First-principles data

1. PbSnO2Cl2 (#7), freestanding sheet, 1 layer: optB88-vdW (remark: doubtful: it includes the strain energy of another functional's geometry) ΔHf -1.31 eV atom⁻¹
2. In5GaAs2PSb3 (#6): DFT (LDA) theoretical band gap Eg 0.00 eV